DFT results

Calculations on P2* ⟶ 2 P* on Al3Ti(110) with Al termination with optB88-vdW//rev-vdW-DF2 (remark: not checked against measurements) yield a reaction energy (each species adsorbed separately) of 0.04 eV.
Calculations on a B(i) center in monoclinic GaAl7N8 (No. 8) (ordered structure, atoms exchanged with the bulk elements) with DFT-HSE06 (remark: a lower state may be missing; not checked against measurements) yield a formation energy with Fermi level in mid gap of 4.92 eV, a most stable charge with Fermi level in mid gap of 2 e, a formation energy with Fermi level at valence band top (charge +3) of -2.72 eV, a formation energy with Fermi level at valence band top (charge +2) of -0.30 eV, a formation energy with Fermi level at valence band top (charge +1) of 2.51 eV and a formation energy with Fermi level at valence band top (charge 0) of 6.13 eV.
Calculations on a surface Zn atom (bonded to 3 O, and to O of the adsorbate; 1.0 Å below the adsorbate-free surface's top heavy atom) beside the adsorbed product of the step O-Mg(C5H5)* + H2O → O-Mg(OH)* + CpH (earlier: MgCp2 binds at O-H and loses Cp as CpH) on amorphous InGaZnO4 with 6.9 OH per nm² (coverage 0.86 per nm²) with r2SCAN ΔSCF on r2SCAN+rVV10 geometries (remark: its lab check passed, but had no case like this; one small patch, and a learned potential made the glass; the surface is metastable, as it has a lower form; its calibration, in a metal, may not carry over; the product may have lower forms) yield a core-level Zn 2p3/2 binding energy (from the vacuum level of the adsorbate-free surface, calibrated to one measured line) of 1025.75 eV.
With r2SCAN+rVV10//rev-vdW-DF2, we obtain for the reaction Cu(acac)2(g) + 2 [Al(N(CH3)2)3]2(g) + 4 H2(g) → CuAl2(s) + 2 Al(N(CH3)2)2(acac)(g) + 8 HN(CH3)2(g) (acac: acetylacetonate) (remark: this method missed its lab check, putting depositions too far uphill) an electronic reaction energy of 0.47 eV, a reaction free energy with each gas at 1 bar (200 °C) of -2.31 eV, a reaction free energy with each gas at 1 bar (300 °C) of -2.99 eV and a reaction free energy with each gas at 1 bar (400 °C) of -3.66 eV.
Calculations on a B atom (in BClH2N; bonded to N and Cl, and to N of the surface) of the adsorbed product of the step N-BCl2* + NH3 → N-BCl(NH2)* + HCl (earlier: BCl3 binds at N-H and loses Cl as HCl) on β-Si3N4(0001) with 6.0 NH2 and 6.0 NH per nm² (coverage 0.67 per nm²) with HSE06 ΔSCF on r2SCAN+rVV10 geometries (remark: its lab check passed, but had no case like this; the product may have lower forms) yield a core-level B 1s binding energy (from the vacuum level of the adsorbate-free surface, calibrated to one measured line) of 195.11 eV.
Calculations on the gas-phase reaction GaH3 + H2O → GaH2(OH) + H2 with PBE0-D3(BJ) (remark: not checked against measurements; the barrier from the reactants' complex may be much higher) yield an activation enthalpy at 298 K (one step, from separated reactants) of 36.2 kJ/mol and an activation entropy at 298 K and 1 bar (one step, from separated reactants) of -129 J/(mol K).
With DFT-r2SCAN, we obtain for a Gd(Si) center in sinoite (disilicon dinitride oxide) a Bader charge of the Gd atom (defect charge +3) of 2.12 e and a Bader charge of the Gd atom (defect charge -1) of 2.04 e.
With HSE06-D3(BJ)//r2SCAN+rVV10, we obtain for the etch step (*O)3Si(OH) + HF(g) + H2O(g) → (*O)2SiF(OH) + *OH + H2O(g) (HF breaking the Si-O back bond, with H2O as the proton's relay) on amorphous SiO2 with a surface OH concentration of 4.1 × 10¹⁴ cm⁻² (initial Si site coordination: 4 O at 1.59/1.61/1.64/1.65 Å, A_cell = 1.45 nm²) (remark: not checked against measurements; one patch of a glass that a learned potential made; one site of one small amorphous model; the surface is metastable, as it has a lower form) a co-adsorption energy of both molecules before reaction (negative if bound) of -1.35 eV, a reaction energy (from the separated reactants to the separated products) of -1.02 eV, a reaction energy (from the separated reactants to the separated products, at the best site found) of -1.36 eV and a reaction energy (from the separated reactants to the adsorbed products, before desorption) of -1.77 eV.
Calculations on the reaction CH3NH* → CH2NH* + H* on Rh(111) with r2SCAN+rVV10//rev-vdW-DF2 (remark: the same calculation in rev-vdW-DF2 missed its lab check; the slab's lower magnetic state isn't used) yield an activation barrier from the adsorbed reactant of 0.55 eV.
Calculations on the gas-phase addition TS for VOCl3 + SiH4 → VH(SiH3O)Cl3 (reaction path with spin multiplicity 1) with ωB97X-D3(BJ) yield a magnitude of the imaginary frequency of 466 cm-1, a V-Si distance (additional bond between the two reactants) of 2.67 Å, a V-Si Mayer bond order (additional bond between the two reactants) of 0.27 and a total Hirshfeld charge on the first reactant's atoms of -0.17 e.
With scalar-relativistic PBE0, we obtain for the Si–Rh pair (neutral atoms, isolated) (lowest-energy state found, separate α and β spatial orbitals) (remark: unlike r2SCAN's) a net number of unpaired spins (0.7 Å apart) of 1.
Calculations on a freestanding 0.69-nm-thick (11-20)-oriented thin film of hexagonal osmium (No. 194) (5 ML, T = 300 K, I ∥ [0001], atomic-sphere projection) with DFT-r2SCAN yield a share of the ballistic conductance (layer 1 from the top) of 24.9 %, a share of the ballistic conductance (layer 2 from the top) of 16.6 % and a share of the ballistic conductance (layer 3 from the top) of 16.9 %.
With r2SCAN-D4//ωB97X-D3(BJ), we obtain for electron-impact ion-pair formation from gas-phase RuH(CO)2 producing RuH(CO)⁻ and CO⁺ (remark: not checked against measurements; a ground state's spin is unsure) a thermochemical threshold energy at 0 K of 15.04 eV.
With ωB97M-V/SMD//B3LYP-D4, we obtain for the first transition state in the aqueous cleavage of the Si-O bond of Si-OH at a corner of the cube Si8O12, whose other corners bear H (a cluster model of SiO2) by HF (3 further explicit waters, etchant at 1 mol/L, associative path; at this point: Si-F forms and H transfer) a Si-O Wiberg bond order (bond to the leaving group) of 0.64, an intrinsic atomic orbital charge on the central Si of 1.91 e, an intrinsic atomic orbital charge on the leaving O of -0.84 e and a Si-F Wiberg bond order (forming bond) of 0.18.
Calculations on H2O(a) → OH(a) + H(a) on NiAl(110)-Al/Ni with harmonic transition-state theory on r2SCAN+rVV10//rev-vdW-DF2 (remark: the same calculation in rev-vdW-DF2 missed its lab check on barriers) yield a log10 of the forward rate constant in s⁻¹ (200 °C) of 7.6, a log10 of the forward rate constant in s⁻¹ (300 °C) of 8.4, a log10 of the forward rate constant in s⁻¹ (400 °C) of 9.0, a log10 of the backward rate constant in s⁻¹ (300 °C, per site at unit coverages) of 2.6 and a log10 of the reaction probability per collision from the gas (300 °C) of -1.5.
With r2SCAN+rVV10, we obtain for the reaction Cl* + H* → HCl(g) (recombinative desorption) at neighbouring atoms of two dimers in one row (Ge-Cl and Ge-H) on otherwise uncovered Si0.75Ge0.25(001)-2×1, commensurate with the silicon lattice at −1.0% strain (in-plane supercell area 2.36 nm²) (remark: one random arrangement of the alloy; the saddle may be that of another motion) a zero-point correction to the activation barrier of -0.03 eV.
With transition-state theory on optB88-vdW//r2SCAN+rVV10, we obtain for MoOF4 adsorbed on a full inhibitor layer of butanethiol (bound by BuSH → C4H9* + S* + ½ H2; 2.7 per nm²) on bare W(110) slab (in-plane cell area 1.48 nm²) (remark: not checked against measurements; the inhibitors move aside, over an unknown barrier; with estimated vibrations) a Arrhenius activation energy of molecular desorption (400 °C) of 2.56 eV, a log10 of the rate constant of molecular desorption in s⁻¹ (250 °C) of -6.2, a log10 of the rate constant of molecular desorption in s⁻¹ (400 °C) of -0.7 and a log10 of the rate constant of molecular desorption in s⁻¹ (550 °C) of 2.8.
Calculations on the etch step H2O2(g) → H2O (near the surface, with no covalent bond to it) + O (on its neighbour Si and a further Si), with the surface's Si-Si parted (the first reaction of H2O2 near the Si-Si back bond of (*Si)2(*SiH)SiH) on Si(100)-(2×1), with one H on each dimer atom (1.18 nm² cell) with RPBE//r2SCAN+rVV10 (remark: not checked against measurements) yield an adsorption energy before reaction (negative if bound) of 0.14 eV and a reaction energy (from the separated reactants to the product) of -3.98 eV.
With LAK, we obtain for orthorhombic CaCd2 (No. 74) (r2SCAN-relaxed structure, a < b < c) a product ρλ of resistivity and mean free path (constant mean free path, along a) of 15.6 ×10⁻¹⁶ Ω m², a product ρλ of resistivity and mean free path (constant mean free path, along b) of 14.6 ×10⁻¹⁶ Ω m², a product ρλ of resistivity and mean free path (constant mean free path, along c) of 14.3 ×10⁻¹⁶ Ω m² and a product ρλ of resistivity and mean free path (constant mean free path, from the conductivity's mean over directions) of 14.8 ×10⁻¹⁶ Ω m².
With r2SCAN+rVV10 on r2SCAN geometries, we obtain for interstitial Ni in a-SiCN:H with 39 at.% H (EF − E_VBM = Eg/2) (remark: not checked against measurements; the glass is a bond-switching model) a most stable charge state of 0.00 e.
With r2SCAN+rVV10, we obtain for the band of the O-H stretch of hydrogen-bonded OH bonded to two Hf (2 modes per cell) at the reacting site before the step O-H* + SiMe3(NMe2) → O-SiMe3* + HNMe2 on hydroxylated monoclinic HfO2(001), with 7.6 bridging OH per nm² (1.1 nm² cell) (remark: such values missed their lab check in r2SCAN+rVV10; rough for a hydrogen-bonded group) an anharmonic wavenumber (Morse estimate) of 3211 cm-1.
Calculations on the reaction of H3O⁺(aq) with the GaP model cluster Ga(OH)2(H2O)-PH2 that hydrolyzes the Ga–P bond (1 further explicit water, etchant at 1 mol/L, hydrolysis) with PBE0-D3(BJ)/SMD//B3LYP-D4 (remark: this method missed its lab check; the metal has fewer neighbors than in many solids, so may react far more easily than its film; the metal may hold too few waters; with so few waters the separated reactants lie too high, so the etchant seems too reactive; ωB97M-V's barriers on metals are below measured ones) yield a Gibbs energy barrier at 25 °C (largest rise from the reactants or any minimum reached first) of 53.4 kJ/mol and a log10 of the Eyring rate per bond in s⁻¹ (25 °C, 1 mol/L of etchant) of 3.4.
Calculations on the C interstitial at the (111) twin boundary of MnP-type NiSi (0.88 at/nm² of solute) with DFT-r2SCAN (remark: not checked against measurements) yield a segregation energy from the same sort of site in bulk NiSi (negative if bound) (most stable site) of -1.70 eV.
With r2SCAN+rVV10//rev-vdW-DF2, we obtain for the reaction Al(Me-amd)* → Al* + Me-amd* on Ir(111) (Me-amd: N,N'-dimethylacetamidinate) (remark: the same calculation in rev-vdW-DF2 missed its lab check) an activation barrier from the adsorbed reactant of 0.79 eV.